Computed values

* Cd3Se2Te in Imm2, (010) surface, 6.6 Å film: DFT-HSE06 surface energy per unit area 0.33 J/m²
* Nb7Ru in I4/mmm: MS0 DOS within ~0.4 eV of E$_F$ 0.868 states/eV per atom
* HfMo$_2$O$_{18}$TiW$_2$ in I4mm, #107: DFT-PBEsol E$_f$ -1.98 eV per atom
* Mg2PbMnO6 in R3: PBEsol+U average electron effective mass 1.83 m_0